Computed values

Hg3S2Se [R3m] | PET-OMat-S (machine-learned potential) | formation energy: -0.14 eV/atom
Au4AgCuAl2 [R-3m] | MACE-MPA-0 (machine-learned potential) | formation energy: -0.23 eV/atom